First-principles data

With rev-vdW-DF2 on r2SCAN+rVV10 geometries, we obtain for the reaction Si-C + CH3OH → Si-OCH3 + H-C of one molecule with one Si-C bond in a-SiC:H with 42 at.% H (modeled as Si40C44H60) (mean over 3 typical bonds) (remark: barely checked against measurements; the glass is a bond-switching model; probably about 0.2 eV too low, to judge by coupled cluster on molecules; at some sites a higher saddle may lie on the way) an energy of the activated complex relative to the free gas and the bare glass of 2.97 eV and an activation energy relative to the molecule's lowest-energy state next to the bond of 2.67 eV. Calculations on the reaction Ta-N + H2 → Ta-H + H-N of one molecule with one Ta-N bond in a-Ta3N5 (at one 2.18 Å bond picked as typical, with the attacked Ta bonded to 6 N, and the leaving N to 3 Ta at angles of 92° and 95° to the bond) with PBE0-D3(BJ) on r2SCAN+rVV10 geometries (remark: barely checked against measurements; a learned potential made the glass; probably about 0.2 eV too low, to judge by coupled cluster on molecules; the search is unsure in glasses with a metal; the attacked bond doesn't fully break) yield an energy of the activated complex relative to the free gas and the bare glass of 1.87 eV. With PBE0-D3(BJ) on r2SCAN+rVV10 geometries, we obtain for the reaction Si-CH3 + H2S → Si-SH + CH4 of one molecule with one Si-CH3 bond in porous organosilicate glass (SiCOH) with a CH3:Si ratio of 2:3 (Si27C18O45H54 model) (at one 1.84 Å bond picked as typical, with the attacked Si bonded to O at 1.62, O at 1.62, O at 1.64 and C at 1.84 Å, and the leaving C to H at 1.09, H at 1.09, H at 1.10 and Si at 1.84 Å at angles of 111°, 111° and 111° to the bond) (remark: barely checked against measurements; the glass is a bond-switching model; probably about 0.2 eV too low, to judge by coupled cluster on molecules) an energy of the activated complex relative to the free gas and the bare glass of 2.27 eV and an activation energy relative to the molecule's lowest-energy state next to the bond of 2.63 eV. Calculations on the reaction Si-Si + CH3OH → Si-OCH3 + H-Si of one molecule with one Si-Si bond in amorphous H12Si108 (a-Si:H, 10 at.% H) (mean over 3 typical bonds) with r2SCAN+rVV10 (remark: barely checked against measurements; a learned potential made the glass; some cells of the glass have a lower form; probably about 0.2 eV too low, to judge by coupled cluster on molecules; many such bonds gave no path; at some sites the attacked bond doesn't fully break; at some sites a higher saddle may lie on the way) yield an energy of the activated complex relative to the free gas and the bare glass of 2.81 eV. With PBE0-D3(BJ) on r2SCAN+rVV10 geometries, we obtain for the reaction Si-O + H2 → Si-H + H-O of one molecule with one Si-O bond in borosilicate glass (BSG) with 4 B atoms per 15 Si atoms (Si30B8O72 cell) (lowest found in a search over such bonds) (remark: barely checked against measurements; the glass is a bond-switching model; probably about 0.2 eV too low, to judge by coupled cluster on molecules) an energy of the activated complex relative to the free gas and the bare glass of 2.08 eV. With rev-vdW-DF2 on r2SCAN+rVV10 geometries, we obtain for the reaction La-O + H2 → La-H + H-O of one molecule with one La-O bond in a-La2O3 (at one 2.39 Å bond picked for a low transition state and for a low product, with the attacked La bonded to 6 O, and the leaving O to 3 La at angles of 105° and 106° to the bond) (remark: barely checked against measurements; a learned potential made the glass; probably about 0.2 eV too low, to judge by coupled cluster on molecules; the search is unsure in glasses with a metal; the attacked bond doesn't fully break) an energy of the activated complex relative to the free gas and the bare glass of 0.27 eV and an activation energy relative to the molecule's lowest-energy state next to the bond of 0.13 eV. Calculations on the etch step (*N)SiF3 + HF(g) + HF(g) → *NH + HF(g) + SiF4(g) (HF breaking the last Si-N back bond, with a second HF as the proton's relay; once the site has reacted with 2 HF) on amorphous Si3N4 substrate covered with NH2 at 4.3 per nm² and NH at 4.3 per nm² (at the Si that starts bonded to F at 1.57, F at 1.58, F at 1.59 and N at 1.68 Å, whose 1.68 Å bond breaks, 1.16 nm² cell) with rev-vdW-DF2//r2SCAN+rVV10 (remark: r2SCAN+rVV10 missed its lab check on barriers; a barrierless path may exist; a higher saddle may lie on the way; its edge-sharing tetrahedra may be unusually reactive; one patch of a glass that a learned potential made; one site of one small amorphous model; the reference surface relaxed to a lower form; the saddle covers only a later part of the step; the surface is metastable, as it has a lower form) yield an energy of the transition state with respect to the infinitely separated reactants of -0.65 eV. With HSE06-D3(BJ)//r2SCAN+rVV10 with a ωB97M-V cluster correction, we obtain for the etch step (*O)2SiF2 + Cl(g) → (*O)SiClF2 + *O• (Cl• breaking the Si-O back bond, from the Si side; once the site has reacted with 1 HF) on α-cristobalite SiO2(101) with an F coverage of 4.9 nm⁻² (1.63 nm² cell) (remark: r2SCAN+rVV10 missed its lab check on barriers; semilocal DFT tends to lower or remove radicals' barriers; without the halogen atom's spin-orbit coupling) an ETS − E_separated reactants of 1.64 eV. Calculations on the etch step (*Si)SiCl3 + Cl(g) → *Si• + SiCl4(g) (Cl• breaking the last Si-Si back bond; once the site has reacted with 2 HCl) on (2×1) Si(100) with H on every dimer atom, one each (1.18 nm² cell) with RPBE//r2SCAN+rVV10 (remark: r2SCAN+rVV10 missed its lab check on barriers; a barrierless path may exist; semilocal DFT tends to lower or remove radicals' barriers; the path was followed in a higher electronic state; without the halogen atom's spin-orbit coupling) yield an ETS − E_separated reactants of 0.14 eV. Calculations on the reaction O-H* + BCl3 → O-BCl2* + HCl (first ligand exchange) on hydroxylated monoclinic-phase HfO2(-111) at 2.3 terminal plus 2.3 bridging OH per nm² (1.31 nm² cell) with rev-vdW-DF2//r2SCAN+rVV10 (remark: r2SCAN+rVV10 missed its lab check on barriers; a higher saddle may lie on the way; the saddle may be that of another motion) yield a barrier height measured from the separated reactants of -1.34 eV and a reverse barrier, transition-state energy minus that of an intermediate of 0.36 eV. Calculations on the reaction Ge-S + NH3 → Ge-NH2 + H-S of one molecule with one Ge-S bond in a-GeS2 (at one 2.23 Å bond picked as typical, with the attacked Ge bonded to 4 S, and the leaving S to 2 Ge at an angle of 109° to the bond) with r2SCAN+rVV10 (remark: barely checked against measurements; a learned potential made the glass; probably about 0.2 eV too low, to judge by coupled cluster on molecules; a higher saddle may lie on the way) yield an energy of the activated complex relative to the free gas and the bare glass of 0.93 eV and an activation energy relative to the molecule's lowest-energy state next to the bond of 0.86 eV. With rev-vdW-DF2 on r2SCAN+rVV10 geometries, we obtain for the reaction P=O + HCl → P(Cl)-OH of one molecule with one P=O bond in phosphosilicate glass with one P to eight Si (modelled as Si32P4O74) (mean over 3 typical bonds) (remark: barely checked against measurements; the glass is a bond-switching model; probably about 0.2 eV too low, to judge by coupled cluster on molecules; many such bonds gave no path) an energy of the activated complex relative to the free gas and the bare glass of 1.21 eV and an activation energy relative to the molecule's lowest-energy state next to the bond of 1.36 eV.